Simulation summary

hydroxylated monoclinic ZrO2(-111), with 4.5 bridging OH per nm², reaction [C6H5N]H* + Hf(NMe2)4 → [C6H5N]Hf(NMe2)3* + HNMe2 (Hf(NMe2)4 = tetrakis(dimethylamido)hafnium) at a full inhibitor layer of aniline (bound by aniline + OH* → C6H6N* + H2O; 2.3 per nm²), less one molecule per cell,, 1.33 nm² cell
functional: r2SCAN+rVV10
remark: not checked against measurements
ΔE_rxn (separated reactants → adsorbed products): -2.27 eV
overall reaction energy, separated reactants to separated products: -2.71 eV

Ti(NH₂)I* → Ti(HI)(NH)* on N/Ti-terminated TiN(100)
functional: optB88-vdW//rev-vdW-DF2
remark: this method puts whole depositions too far uphill
reaction energy with each species adsorbed separately: 2.67 eV

MoCl₅* + SiI₃* -> MoCl₄* + SiClI₃* on Si-terminated tetragonal MoSi₂ (112)
functional: r2SCAN+rVV10//rev-vdW-DF2
remark: this method puts whole depositions too far uphill; an adsorbate has partly split
reaction energy with each species adsorbed separately: -0.05 eV

Ru (0001), bare, reaction TiCl4 → TiCl3* + Cl* at a full inhibitor layer of aniline (bound by aniline → C6H6N* + ½ H2; 1.9 per nm²), less one molecule per cell,, 1.57 nm² periodic slab model
functional: r2SCAN+rVV10
remark: not checked against measurements; other bonds change too
ΔE_rxn (separated reactants → adsorbed products): -3.65 eV

model SiOCH: methylated a-SiO₂, 2.8 Si-CH₃ nm⁻², 1.4 OH nm⁻², reaction CF3COOH → O2CCF3* + H* (opening one of the surface's Si-O bonds), 1.45 nm² periodic slab model
functional: rev-vdW-DF2//r2SCAN+rVV10
remark: not checked against measurements; one patch of a glass that a learned potential made; the slab may have a lower form
ΔE_rxn (separated reactants → adsorbed products): 0.17 eV

formation of Al(N(CH₃)₂)3Cl* and Cu* from Al(N(CH₃)₂)3* and CuCl* on the Al-terminated (001) facet of θ-phase CuAl₂
functional: optB88-vdW//rev-vdW-DF2
remark: this method puts whole depositions too far uphill; the surface itself rearranges
reaction energy with each species adsorbed separately: -0.38 eV

otherwise H-saturated Si(001)(2×1) containing rebonded SB steps, reaction GeCl2(g) → GeCl2* (addition to dangling bonds; the Ge atom bridges the two sites) at two neighbouring rebonded atoms at a step's foot (bare Si and bare Si), 4.73 nm² simulation cell
functional: ωB97M-V//r2SCAN+rVV10
remark: not checked against measurements; other bonds change too
energy of the product relative to the separated reactants: -2.23 eV

Si₂₇C₁₈O₄₅H₅₄ model of organosilicate glass (SiCOH) with a methyl-to-silicon ratio of 2:3, reaction Si-O + HBr → Si-Br + H-O of one molecule with one Si-O bond, for one representative 1.61 Å Si–O bond, attacked Si coordinated by 4 O, leaving O by 2 Si, Si–O–Si angle 145°
functional: r2SCAN+rVV10
remark: this method missed its lab check on reaction energies; the glass is a bond-switching model
energy change on reaction, starting from the free gas and the gas-free glass (negative when favoured): 0.57 eV

a-HfO₂ (6.7 OH/nm²), reaction O-H* + SiMe3(NMe2) → O-SiMe3* + HNMe2 (SiMe3(NMe2) = (dimethylamino)trimethylsilane), 1.19 nm² periodic slab model
functional: HSE06-D3(BJ)//r2SCAN+rVV10
remark: not checked against measurements; one patch of a glass that a learned potential made; other bonds change too
overall reaction energy, separated reactants to separated products: -0.55 eV
ΔE_des (gaseous product): 0.67 eV

amorphous Si:H at 10 at.% H concentration (cell composition H₁₂Si₁₀₈), reaction Si-Si + H2O → Si-OH + H-Si of one molecule with one Si-Si bond, representative site, bond length 2.34 Å, first shell of attacked Si: 4 Si, first shell of leaving Si: 4 Si at 106°, 106°, 109° to the bond
functional: PBE0-D3(BJ) on r2SCAN+rVV10 geometries
remark: the same calculation in r2SCAN+rVV10 missed its lab check on reaction energies; a learned potential made the glass; other bonds change too; some cells of the glass have a lower form
energy change on reaction, starting from the free gas and the gas-free glass (negative when favoured): 1.52 eV

a-Si₃N₄ with 4.3 NH₂/nm² and 4.3 NH/nm², reaction N-H* + Hf(NMe2)4 → N-Hf(NMe2)3* + HNMe2 (Hf(NMe2)4 = tetrakis(dimethylamido)hafnium) at a full inhibitor layer of HCOOH (bound by HCOOH + NH2* → CHO2* + NH3; 4.3 per nm²), 1.16 nm² periodic slab model
functional: HSE06-D3(BJ)//r2SCAN+rVV10
remark: not checked against measurements; its edge-sharing tetrahedra may be unusually reactive; one patch of a glass that a learned potential made; the separated products may be too high; the slab has a lower form
overall reaction energy, separated reactants to separated products: -1.06 eV

a-HfSiO₄, reaction Hf-O + NH3 → Hf-NH2 + H-O of one molecule with one Hf-O bond, lowest identified by screening such bonds
functional: r2SCAN on r2SCAN+rVV10 geometries
remark: the same calculation in r2SCAN+rVV10 missed its lab check on reaction energies; a learned potential made the glass; the search is unsure in glasses with a metal; the attacked bond doesn't fully break
energy change on reaction, starting from the free gas and the gas-free glass (negative when favoured): -0.80 eV

native oxide of molybdenum, modeled as amorphous MoO₃ with 4.1 OH per nm², reaction O-H* + HfCl4 → O-HfCl3* + HCl at a full inhibitor layer of acetic acid (bound by AcOH + OH* → C2H3O2* + H2O; 4.1 per nm²), less one molecule per cell,, 1.46 nm² periodic slab model
functional: rev-vdW-DF2//r2SCAN+rVV10
remark: not checked against measurements; a structure isn't fully relaxed; one patch of a glass that a learned potential made; the reference layer relaxed to a lower form
overall reaction energy, separated reactants to separated products: -0.60 eV

Ti(0001) with a terrace Cl coverage of 3.4 nm⁻², etch step *TiCl + *Cl → TiCl2(g) (the Ti is an adatom, and takes Cl from the terrace), in-plane supercell area: 1.19 nm2
functional: rev-vdW-DF2//r2SCAN+rVV10
remark: not checked against measurements; its electronic state is in doubt; r2SCAN+rVV10's magnetism here may be an artefact
surface reaction energy before product desorption: 0.09 eV
E_rxn to the adsorbed product (lowest-energy configuration found): -0.13 eV

bare Pt(111), reaction MoO2Cl2 → MoO2Cl* + Cl*, 1.07 nm² cell
functional: optB88-vdW//r2SCAN+rVV10
remark: not checked against measurements; its electronic state is in doubt
ΔE_rxn (separated reactants → adsorbed products): -1.30 eV

CH₃N(CH)CH₂CH(CH₃)O(a) → CH₃N(C)CH₂CH(CH₃)O(a) + H(a) on the Ni(111) facet
functional: RPBE//rev-vdW-DF2
remark: not checked against measurements
reaction energy with each species adsorbed separately: -0.72 eV

reaction CH₂CH* + O* → CH₂C* + OH* on the W(110) surface
functional: optB88-vdW//rev-vdW-DF2
remark: not checked against measurements
reaction energy with each species adsorbed separately: 1.08 eV

Au(111) with a terrace F coverage of 0.9 nm⁻², etch step *Au + *F → AuF(g) (the Au is an adatom, and takes F from the terrace), in-plane supercell area: 1.16 nm2
functional: RPBE//r2SCAN+rVV10
remark: not checked against measurements
reaction energy to the separated products: 1.16 eV
surface reaction energy before product desorption: -0.17 eV
energy to desorb the gaseous product: 1.33 eV
E_rxn to the adsorbed product (lowest-energy configuration found): -0.66 eV
desorption energy of the gas-phase product from its most stable adsorbed configuration found: 1.82 eV

stepped (0001̄) surface of 4H-SiC (bilayer step height), all other surface sites capped by H, reaction SiCl2(g) → SiCl2* (addition to dangling bonds; one Si atom bonds to the bare site) at a bare Si atom at a step's edge, neighbouring Si capped by H, 2.62 nm² simulation cell
functional: ωB97M-V//r2SCAN+rVV10 with a CCSD(T) cluster correction
remark: not checked against measurements
energy of the product relative to the separated reactants: -1.84 eV

the reaction Al(CH3)(Cp)* → Al(CH3)* + (Cp)* on Al/Co-terminated CoAl(110)
functional: r2SCAN+rVV10//rev-vdW-DF2
remark: this method puts whole depositions too far uphill; the slab's lower magnetic state isn't used
reaction energy with each species adsorbed separately: 0.19 eV

bromine transfer from adsorbed Ta(NH₂)Br₃ to the N-terminated ε-TaN(101̄1) surface to form adsorbed Ta(NH₂)Br₂
functional: rev-vdW-DF2
remark: this method puts whole depositions too far uphill
reaction energy with each species adsorbed separately: -0.61 eV

elementary step cyclo[C(CCHO)CCHCHCH]* + O* -> cyclo[C(CCO)CCHCHCH]* + OH* on the Rh(211) surface
functional: r2SCAN+rVV10//rev-vdW-DF2
remark: not checked against measurements; the slab's lower magnetic state isn't used
reaction energy with each species adsorbed separately: -0.18 eV

the reaction SiH2N(C(CH3)(NCH3))(CH3)* → SiHN(C(CH3)(NCH3))(CH3)* + H* on Ir(111)
functional: r2SCAN+rVV10//rev-vdW-DF2
remark: not checked against measurements
reaction energy with each species adsorbed separately: -0.96 eV

amorphous InGaZnO4 with 6.9 OH per nm², reaction O-H* + O-Mg(C5H5)* → (O)2Mg* + CpH (later ligand exchange; following O-H* + MgCp2 → O-Mg(C5H5)* + CpH; the grafted Mg is bonded to one O and one OH of the surface), 1.16 nm² cell
functional: r2SCAN+rVV10
remark: not checked against measurements; may be largely strain; one patch of a glass that a learned potential made
reaction energy to the separated products: 1.19 eV
ΔE_rxn (adsorbed products, before desorption): 0.33 eV
desorption energy of the volatile product: 0.86 eV